First-principles data

Formula; Space group; Theory; Remark; Result
orthorhombic Sc₃SbS; #62; r2SCAN+rVV10; the magnetic order is undecided; "largest atomic moment 0.19 μB; magnetisation 0.05 T; size of the spin polarisation at Fermi level 11 %; lead of parallel spins over the best other order 1 meV per magnetic atom"
In4Sb3As; P-43m; r2SCAN+rVV10; -; volume 33.0 Å³/atom